DFT results

Cd4SSeTe2 [Pm], +3% biaxial strain in the (001) plane by PET-OMat-S (machine-learned potential) => cell volume per atom 33.0 Å^3/atom